r²SCAN+SOC predicts that the (100) surface of BaInP (P4/nmm) (11.3 Å film) has a γ_surf of 0.61 J/m^2. r²SCAN gives the (010) surface of BaHOCl (Pnma) (4.8-Å-thick slab) a γ_surf of 0.23 J/m^2. r²SCAN predicts that the (0001) surface of Fr₂RbSb (P6₃/mmc) (18.0-Å-thick slab) has a γ_surf of 0.12 J/m^2. AM05 gives the (100) surface of Rh2Pt (Pnma) (5.4 Å film) (remark: doubtful: it includes the strain energy of another functional's geometry) a γ_surf of 2.89 J/m^2. r²SCAN gives the (11-20) surface of RbLiPbCl6 (P312) (13.2 Å film) a γ_surf of 0.24 J/m^2. PBEsol+SOC gives the (100) surface of Ti₂Co (I4/mmm) (11.8-Å-thick slab) a γ_surf of 2.61 J/m^2. r²SCAN+D3(BJ) gives the (010) surface of Ba₆O₅F (C2/m) (5.8-Å-thick slab) a γ_surf of 1.27 J/m^2. r²SCAN gives the (101̄0) surface of SrNiCu₂Ga₄ (R3̄m) (5.9-Å-thick slab) a γ_surf of 1.12 J/m^2. WC predicts that the (111) surface of Ra₂Sn (Fm3̄m) (19.6-Å-thick slab) (remark: doubtful: it includes the strain energy of another functional's geometry) has a γ_surf of 0.31 J/m^2. HSE gives the (110) surface of Sr₃Pd₂As₃ (Cmcm) (8.1-Å-thick slab) (remark: doubtful: it includes the strain energy of another functional's geometry) a γ_surf of 0.94 J/m^2. SevenNet-l3i5 (machine-learned potential) gives the (001) surface of Sr₂CuP₂O₈ (C2/m) (6.3-Å-thick slab) (remark: not the ground state) a γ_surf of 0.37 J/m^2. r²SCAN+SOC predicts that the (112̄0) surface of Ti₂Mo₃ (R3̄m) (13.2-Å-thick slab) has a γ_surf of 2.52 J/m^2. HSE gives the (101̄1) surface of Pd₃S₂ (R32) (13.1-Å-thick slab) (remark: doubtful: it includes the strain energy of another functional's geometry) a γ_surf of 0.47 J/m^2. HSE gives the (001) surface of BaSrGe₃ (Cmcm) (6.3-Å-thick slab) (remark: doubtful: it includes the strain energy of another functional's geometry) a γ_surf of 0.56 J/m^2. PET-OMAD-S (machine-learned potential) predicts that the (112̄0) surface of MgCuAs (P6₃mc) (8.2-Å-thick slab) has a γ_surf of 0.91 J/m^2. GGA-PBEsol gives the (010) surface of LiMnF4 (P21/c) (4.6 Å film) a γ_surf of 0.31 J/m^2. HSEsol gives the (101̄0) surface of SrPd₂Ga (P6₃/mmc) (11.3-Å-thick slab) (remark: doubtful: it includes the strain energy of another functional's geometry) a γ_surf of 1.27 J/m^2. GAM gives the (001) surface of ScNiAl₂ (Cmcm) (16.6-Å-thick slab) (remark: doubtful: it includes the strain energy of another functional's geometry) a γ_surf of 2.54 J/m^2. DFT-LDA gives the (100) surface of Ag₄Zn₅ (I4/mmm) (4.1-Å-thick slab) (remark: doubtful: it includes the strain energy of another functional's geometry) a γ_surf of 1.68 J/m^2. WC predicts that the (101) surface of Cu2SiSe4 (I-42m) (14.2 Å film) (remark: doubtful: it includes the strain energy of another functional's geometry) has a γ_surf of 0.37 J/m^2. GGA-PBEsol gives the (101̄0) surface of GdPt₂In (P6₃/mmc) (7.9-Å-thick slab) a γ_surf of 1.67 J/m^2. optB88-vdW gives the (11-20) surface of KScSe2 (R3m) (13.8 Å film) (remark: doubtful: it includes the strain energy of another functional's geometry) a γ_surf of 0.64 J/m^2. N12 gives the (010) surface of SrZrSe₃ (Pnma) (3.9-Å-thick slab) (remark: doubtful: it includes the strain energy of another functional's geometry) a γ_surf of 0.25 J/m^2. HSE gives the (101) surface of VSn₂ (I4/mcm) (8.3-Å-thick slab) (remark: doubtful: it includes the strain energy of another functional's geometry) a γ_surf of 0.98 J/m^2.